[HSE06] ferroelectric orthorhombic HfO2, nearest-neighbor Ta_Hf–Sc_Hf pair, charge +1, spin 1/2, about C1 symmetry, nucleus: O with 1 Sc at 2.15 Å and 2 Hf at 2.24 Å, with the most spin (remark: the electron may be partly the host's own): principal component of A(¹⁷O) with the smallest absolute value = 74.3 MHz, intermediate-magnitude principal value of the ¹⁷O hyperfine tensor = 75.3 MHz, largest-magnitude principal value of the ¹⁷O hyperfine tensor = -292 MHz, A_iso^core(¹⁷O) = 104 MHz
[HSE06] zircon (ZrSiO4), nearest-neighbor H_i–Al_Si pair, charge +1, spin 1/2, about C1 symmetry, nucleus: Al with 4 O at 1.68 to 1.81 Å, part of the defect, 1.81 Å from the atom with the most spin: ²⁷Al quadrupolar coupling constant = -18.9 MHz, EFG asymmetry parameter η = 0.60, Voronoi spin population of the atom = -0.003 electrons, s-projected spin magnetization within the atom's PAW sphere = -0.002 electrons, p-orbital spin population in the atom's PAW sphere = -0.005 electrons, d contribution to the site's PAW-sphere spin magnetisation = 0.001 electrons
[r2SCAN+rVV10] Si0.5Ge0.5(100), with OH on each dimer's Si and H on its Ge, on alternate sides of the row, band of the Ge-H stretch of GeH bonded to three Si (one mode per cell) at the reacting site after the step O-H* + SiMe3(NMe2) → O-SiMe3* + HNMe2, 1.2 nm² cell (remark: one random arrangement of the alloy; the product may have lower forms): band position (harmonic approximation) = 2079 cm^-1, Morse estimate of the anharmonic vibrational wave number = 1998 cm^-1, harmonic wavenumber after deuteration (H → D) = 1480 cm^-1
[r2SCAN-D4/SMD//B3LYP-D4] the aqueous oxidation of the Si-H bond of SiH(SiH3)2-H (a cluster model of silicon) by HO2⁻, no further explicit waters, etchant at 1 mol/L, multistep oxidation (remark: this method missed its lab check; the change with temperature is unreliable; with so few waters the barrier may be far off): log10(k_Eyring/s⁻¹) per bond at 80 °C with 1 mol/L etchant = 8.7
[PBEsol] amorphous SiO2 with 4.1 OH per nm², band of the bend of OH bonded to Si (mixed with the motion of the slab's own bonds; the lower in wavenumber of 2 such; one mode per cell) at the reacting site before the step O-H* + SiH2I2 → O-SiH2I* + HI, 1.5 nm² cell (remark: not checked against measurements; one small patch, and a learned potential made the glass; less sure, as it couples to atoms that were held): IR band intensity per simulation cell (electric field along the surface normal) = 21 km/mol
[HSE06] N_O with added H near the a-Al2O3/a-InGaZnO4 interface, z = 6.6 Å into amorphous InGaZnO4, with z = 0 at interface 2 (remark: one site in one model; the passivant doesn't stay bonded at the defect; this method missed its lab check): a_iso (14N, atom with the most spin, q = +3) = 30.5 MHz
[r2SCAN] added nitrogen atom in amorphous TiN, average over structural realizations, fractional occupancy 0.5 at the lowest-energy site, at equilibrium in an ideal N2 atmosphere (remark: not checked against measurements; a most stable site has a host atom moved to another place, and a lower one may have been missed; a learned potential made the glass): log10 gas pressure (bar, 25 °C) = -71.9, log10 gas pressure (bar, 100 °C) = -55.6, log10 gas pressure (bar, 400 °C) = -26.9
[HISS] V_O–H complex near the m-HfO2(001)/a-SiO2 interface, located in the monoclinic-phase HfO2, 5.9 Å off interface #1 (remark: one site in one model; a metastable level in HSE06; the same calculation in HSE06 missed its lab check): height of the +1/0 charge-state transition level above the valence band maximum of monoclinic HfO2 = 5.99 eV
[RPBE on r2SCAN geometries] RhSi in Pnma, Mg dissolved, Δμ_i ≤ 0 and vacancy E_f ≥ 0 as the only bounds on the rich limits, no limits from other compounds (remark: not checked against measurements): activation energy for interstitial diffusion at equilibrium under Rh-rich conditions, referenced to the most stable site = 3.57 eV, activation energy for interstitial diffusion at equilibrium under Si-rich conditions, referenced to the most stable site = 3.01 eV
[r2SCAN+rVV10 on rev-vdW-DF2 geometries] bare (111)-oriented platinum surface, ordered monolayer of the alcohol C10H5F17O (R-OH → RO* + ½ H2, R = 1H,1H,2H,2H-perfluorodecyl) (remark: this kind of calculation missed its lab check): molecular areal density of lowest energy per molecule (candidates 2.5, 3 and 3.75) = 3.75 molecules/nm²
[r2SCAN+rVV10] free-standing (100) slab of tetragonal (P42/nmc) Hf0.5Zr0.5O2 with 8 cation layers, 3.6 x 3.6 x 5.2 Å reference cell for hkl, interleaved Hf and Zr planes, top and bottom surfaces each with 3 HF adsorbed per 37 Å² cell (remark: not checked against measurements; it may have no barrier to the lower form; sensitive to the arrangement of H; only metastable): average cation Bader charge in cation layer 1 (counted from the surface with the higher vacuum level) = 2.70 e, average cation Bader charge in cation layer 2 (counted from the surface with the higher vacuum level) = 2.70 e, average cation Bader charge in cation layer 3 (counted from the surface with the higher vacuum level) = 2.68 e, average cation Bader charge in cation layer 4 (counted from the surface with the higher vacuum level) = 2.68 e, average cation Bader charge in cation layer 5 (counted from the surface with the higher vacuum level) = 2.68 e, average cation Bader charge in cation layer 6 (counted from the surface with the higher vacuum level) = 2.67 e
[a mean-field microkinetic model on optB88-vdW//rev-vdW-DF2 (worse than guessing on published processes)] thermal ALD of RhAl on Al/Rh-terminated RhAl(110) from Rh(Me-amd)(CO)2, then AlI3, then H2, doses: 10 Pa for 2 s then 100 Pa for 10 s then 100 Pa for 10 s, with 5 s purges, Me-amd: N,N'-dimethylacetamidinate (remark: this model missed its lab check; growth from the precursor alone may be false; the precursor already loosens a ligand as it lands; the model has no sink for the precursor's carbon, so any that stays limits growth; unlimited, CVD-like growth from an endless supply of gas, off the film's composition, with solid AlN favoured): net number of Al atoms deposited per unit area per cycle at 200 °C = 11 atoms/nm², net number of Rh atoms deposited per unit area per cycle at 200 °C = 340 atoms/nm²
[r2SCAN on HSE06 geometries] monoclinic ZrO2, nearest-neighbor H_i–Mg_Zr pair, charge 0, spin 1/2, about C1 symmetry, nucleus: Mg with 6 O at 2.05 to 2.35 Å and 1 H at 2.12 Å, part of the defect, 2.56 Å from the atom with the most spin (remark: this charge is never the stable one; the isotropic part lacks core polarization): ²⁵Mg isotropic hyperfine coupling constant = 1.79 MHz, axial component b of the ²⁵Mg hyperfine tensor (A_∥ = A_iso + 2b) = -0.21 MHz
[G0W0@ωB97X-D3(BJ)//ωB97X-D3(BJ)] gaseous PtMe2(PMe3), name: dimethyl(trimethylphosphine)platinum (remark: not checked against measurements): ionisation energy of occupied level 1, counted from the highest, degenerate levels grouped = 7.7 eV, ionisation energy of occupied level 2, counted from the highest, degenerate levels grouped = 8.3 eV, ionisation energy of occupied level 3, counted from the highest, degenerate levels grouped = 8.3 eV, ionisation energy of occupied level 4, counted from the highest, degenerate levels grouped = 8.8 eV, ionisation energy of occupied level 5, counted from the highest, degenerate levels grouped = 11.2 eV, ionisation energy of occupied level 6, counted from the highest, degenerate levels grouped = 12.0 eV
[rev-vdW-DF2] atomic O adsorbed on Ru(10-15) precovered with 2.2 tmm per nm², 1.35 nm² cell, tmm: trimethylenemethane (remark: the layer rearranges into a lower form than its reference; the search may have missed a lower arrangement of the layer): net QTAIM charge on the adsorbate = -0.84 e, Δφ on adsorption = 0.14 eV, upper end of the adsorbate's harmonic vibrational spectrum = 552 cm^-1
[r2SCAN] a-InGaZnO (In:Ga:Zn = 1:4:1), O atom (bonded to 1 In, 1 Ga and 1 Zn; 2.98 Å from the defect) at interstitial H (charge -1; as H on metal; nearest metals Ga at 1.5 Å, Ga at 2.6 Å, Ga at 2.6 Å, In at 2.9 Å and Zn at 3.2 Å) (remark: such values missed their lab check; a learned potential made the glass; usually not the lowest form at this charge; includes a lasting rearrangement of the glass): oxygen-17 quadrupolar coupling C_Q = 5.75 MHz, EFG asymmetry parameter η = 0.33
[HSE06] a Ga dangling bond (backed by three N) with Si in place of the Ga near the interface of Si3N4 on the polar faces of Al0.25Ga0.75N, 0.6 Å into the Al0.25Ga0.75N from interface 1, the metal face, (0001), of Al0.25Ga0.75N against Si3N4 (remark: one site in one model; shallow levels aren't counted; the defect moves or rebonds away from this site): stable charge state q at E_F = E_V (Al0.25Ga0.75N) = 2 e, charge state with the lowest formation energy for E_F at the CBM of Al0.25Ga0.75N = 0.00 e
[r2SCAN] a-GaZnO (Ga:Zn = 1:5), O atom (bonded to 1 Ga and 3 Zn; 3.07 Å from the defect) at an O vacancy (charge 0; the missing O was bonded to 1 Ga and 3 Zn; nearest metals Zn at 1.5 Å, Zn at 1.6 Å, Zn at 1.6 Å, Ga at 2.6 Å and Zn at 3.2 Å) (remark: not checked against measurements; a learned potential made the glass; with the core hole its sign may differ): initial-state O 1s core-level binding energy shift relative to the O average in the defect-free film = -0.39 eV, initial-state oxygen 1s core-electron binding energy minus that of the same atom without the defect = -0.18 eV
[LAK on r2SCAN geometries] a-InGaZnO (In:Ga:Zn = 2:1:3), O atom (bonded to 3 In; 3.60 Å from the defect) at an O vacancy holding two H (charge +2; as one H on metal and a hydroxyl; the missing O was bonded to 1 Ga and 3 Zn; nearest metals Zn at 1.9 Å, Zn at 2.0 Å, Zn at 2.3 Å, Ga at 3.1 Å and Zn at 3.4 Å) (remark: such values missed their lab check; a learned potential made the glass): oxygen-17 quadrupolar coupling C_Q = 4.39 MHz
[HSE06 on r2SCAN+rVV10 geometries] polar orthorhombic Hf0.5Zr0.5O2 whose cation sites are 6.25% Al and 3.12% Ti, with 1.56% of the O sites vacant to compensate, zero pressure, single Zr15Hf14Al2TiO63 SQS realization, lowest switching path found with all atoms free to move independently, 32 f.u.: calculated energy gap (at the transition state) = 4.92 eV
[r2SCAN+rVV10] glassy Al3O3N, reaction Al-O + HCl → Al-Cl + H-O of one molecule with one Al-O bond, single representative site, d(Al–O) = 1.83 Å, attacked Al coordination: 4 O + 1 N, leaving O coordination: 3 Al, ∠Al–O–Al = 114° and 129° to the breaking bond (remark: a learned potential made the glass; other bonds change too; the molecule falls apart with no barrier; the attacked bond doesn't fully break): ZPVE contribution to the reaction energy ΔE_r (w.r.t. the gas-phase reactant and guest-free glass) = 0.16 eV
[HSE06 on r2SCAN geometries] amorphous Ga-Zn oxide (Ga:Zn = 5:1), Zn atom (bonded to 5 O; 3.23 Å from the defect) at interstitial H (charge -1; as a hydroxyl; nearest metals Ga at 2.5 Å, Ga at 2.5 Å, Ga at 2.5 Å, Zn at 2.6 Å and Ga at 3.2 Å) (remark: such values missed their lab check; a learned potential made the glass; metals trap two of the electrons): nuclear quadrupole coupling constant C_Q of ⁶⁷Zn = 21.9 MHz
[LAK on r2SCAN geometries] a-InGaZnO (In:Ga:Zn = 4:1:1), In atom (bonded to 5 O; 3.59 Å from the defect) at an O vacancy with one H 2.9 Å away (charge -1; as H on metal; the missing O was bonded to 3 In and 1 Zn; the metals nearest to the vacant site are In at 1.9 Å, In at 2.1 Å, Zn at 2.2 Å, In at 2.2 Å and In at 3.6 Å) (remark: such values missed their lab check, which had only other elements; a learned potential made the glass; it may ionize in a larger cell; metals trap two of the electrons, and in HSE06 such forms are almost never as stable as charge +1): ¹¹⁵In C_Q = 87 MHz
[r2SCAN] a-InGaZnO (In:Ga:Zn = 5:1:6), In atom (bonded to 6 O; 3.81 Å from the defect) at an O vacancy with one H 2.7 Å away (charge -1; as H on metal; the missing O was bonded to 1 In, 1 Ga and 1 Zn; the metals nearest to the vacant site are Ga at 1.6 Å, Zn at 1.7 Å, In at 2.3 Å, Zn at 3.2 Å and Zn at 3.7 Å) (remark: such values missed their lab check, which had only other elements; a learned potential made the glass; it may ionize in a larger cell; metals trap two of the electrons, and in HSE06 such forms are almost never as stable as charge +1): ¹¹⁵In C_Q = -156 MHz, EFG asymmetry parameter η = 0.59
[PBEsol ΔSCF on r2SCAN+rVV10 geometries] adsorbate-free Ge(100) with buckled Ge-Ge dimers in a p(2×2) arrangement, Zr atom (in C6H18N3Zr; bonded to 3 N, and to 2 Ge of the surface) of the adsorbed product of the step Zr(NMe2)4 → Zr(NMe2)3* + NMe2*, coverage = 0.78/nm2 (remark: its lab check passed, but had no case like this; its calibration, in a metal, may not carry over; the product may have lower forms; less sure, as electrons probably drifted into a level that the hole pulls down; less sure for a transition metal in a compound): Zr 3d5/2 BE (vs. E_vac of the adsorbate-free surface, one-point calibration to experiment) = 185.05 eV
[optB86b-vdW on r2SCAN geometries] V2AlC in P63/mmc, vacancy-mediated migration of In, substituting for Al, as a complex with a vacant Al site (remark: the same calculation in r2SCAN missed its lab check; diffusion in real samples may be far faster): E_a for diffusion, equilibrium c_v, vs. bulk Al = 3.44 eV
[TASK on r2SCAN geometries] bulk GaSb (F-43m) in which 3.12% of the gallium sites are occupied by carbon (impurity density 5.5×10²⁰ cm⁻³), ordered neutral dopants, r2SCAN+rVV10 lattice parameters of the pristine host, spin-orbit coupling neglected (remark: not checked against measurements; its carriers are neither clearly free nor bound; the conduction band edge is ill-defined): ΔE_C on doping, lowest sublevel of the split edge = -0.926 eV, spectral weight carried by the lowest level arising from the conduction-band-edge splitting = 30 %, doping-induced shift of the second-lowest level of the split conduction band edge = 0.129 eV, spectral weight of the second-lowest level of the split conduction band edge = 56 %, energy change from undoped to doped crystal for the third-lowest sublevel of the conduction band minimum = 0.687 eV, third-lowest split CB-edge level spectral weight = 7 %
[binary-encounter-Bethe (BEB) theory on G0W0 levels//ωB97X-D3(BJ)] gaseous WH5, name: tungsten pentahydride (remark: not checked against measurements): peak electron-impact total ionization cross section (TICS) = 8.45 Å², electron energy at the ionization cross section maximum = 62 eV
[r2SCAN] MoP in P-6m2, cleavage on the (10-11) plane, WC-type structure (remark: this method missed its lab check; r2SCAN probably overstates the clean faces' magnetism; leaves out plastic flow and lattice trapping): Griffith fracture toughness K_Ic (min. over crack front orientations) = 1.27 MPa m^0.5, Griffith K_Ic for the toughest crack-front direction = 1.29 MPa m^0.5
[rev-vdW-DF2] surface reaction CH3CH2CH2CH_ads → CH3CH2CH2C_ads + H_ads on CoSi2(110), Co/Si termination: C-H bond length in the transition state (breaking bond) = 1.68 Å, ν‡ (magnitude of the imaginary frequency, fixed slab) = 931 cm^-1, net Bader charge on the adsorbate in the activated complex = -1.41 e, E_ZPE(TS) − E_ZPE(IS) = -0.19 eV
[rev-vdW-DF2] Br loss from SiBr2N(CH3)2* to give SiBrN(CH3)2* and Br* on Si-terminated C49-TiSi2(021) (a axis shortest, b axis longest) (remark: this method missed its lab check): forward barrier E_a,fwd, referenced to the adsorbed reactant = 0.07 eV
[r2SCAN+rVV10//rev-vdW-DF2] the reaction SiH3Cl* → SiH2Cl* + H* on Si-terminated tetragonal MoSi2(112) precovered with 1.8 C6H6 per nm², 1.65 nm² cell (remark: the same calculation in rev-vdW-DF2 missed its lab check on clean surfaces' barriers; an adsorbed state may be short-lived; DFT didn't follow the whole path): E_a,rev (from separately adsorbed products) = 1.17 eV